Calculated properties

## 3R-molybdenum(IV) selenide
r2SCAN+rVV10 results
mean Bader charge on molybdenum atoms: 1.06 e
mean Bader charge on selenium atoms: -0.53 e

## Cl4 I2 Pt1 Rb2 (space group I4/mmm)
r2SCAN+rVV10 results
mean Bader charge on rubidium atoms: 0.87 e
mean Bader charge on platinum atoms: 0.75 e
mean Bader charge on iodine atoms: -0.23 e
mean Bader charge on chlorine atoms: -0.51 e

## Bi4 Ca2 Sc3 (space group P2_1/c)
r2SCAN+rVV10 results
mean Bader charge on calcium atoms: 1.37 e
mean Bader charge on scandium atoms: 1.45 e
mean Bader charge on bismuth atoms: -1.77 e

## C3H2F3N3S (space group P2_1/c)
r2SCAN+rVV10 results
mean Bader charge on carbon atoms: 1.17 e
mean Bader charge on hydrogen atoms: 0.51 e
mean Bader charge on nitrogen atoms: -0.94 e
mean Bader charge on sulfur atoms: 0.31 e
mean Bader charge on fluorine atoms: -0.67 e

## Fe1 Pd2 Pt3 (space group Cmmm)
r2SCAN meta-GGA results
mean Bader charge on iron atoms: 0.98 e
mean Bader charge on palladium atoms: 0.06 e
mean Bader charge on platinum atoms: -0.37 e

## Be4 P3 Rb1 (space group P4/mmm)
r2SCAN meta-GGA results
mean Bader charge on rubidium atoms: 0.79 e
mean Bader charge on beryllium atoms: 1.62 e
mean Bader charge on phosphorus atoms: -2.43 e

## O6 Pb2 Ra1 Sr1 (space group Pmc2_1)
r2SCAN meta-GGA results
mean Bader charge on radium atoms: 1.62 e
mean Bader charge on strontium atoms: 1.65 e
mean Bader charge on lead atoms: 2.09 e
mean Bader charge on oxygen atoms: -1.24 e

## Al1 Hf2 Pd2 (space group P4/mbm)
r2SCAN meta-GGA results
mean Bader charge on hafnium atoms: 1.68 e
mean Bader charge on palladium atoms: -1.82 e
mean Bader charge on aluminum atoms: 0.28 e

## La5V2O12 (space group C2)
r2SCAN+U results
mean Bader charge on lanthanum atoms: 2.16 e
mean Bader charge on vanadium atoms: 2.25 e
mean Bader charge on oxygen atoms: -1.27 e

## Gd1 H8 Mg2 Mn1 (space group P-3m1)
r2SCAN meta-GGA results
mean Bader charge on gadolinium atoms: 1.89 e
mean Bader charge on magnesium atoms: 1.66 e
mean Bader charge on manganese atoms: 0.11 e
mean Bader charge on hydrogen atoms: -0.67 e

## Au1 Br1 Hg3 (space group R-3m)
r2SCAN+rVV10 results
mean Bader charge on gold atoms: -0.17 e
mean Bader charge on mercury atoms: 0.24 e
mean Bader charge on bromine atoms: -0.55 e

## I1 Mn1 Sb1 Se2 (space group C2/m)
r2SCAN+rVV10 results
mean Bader charge on manganese atoms: 1.17 e
mean Bader charge on antimony atoms: 1.02 e
mean Bader charge on selenium atoms: -0.81 e
mean Bader charge on iodine atoms: -0.57 e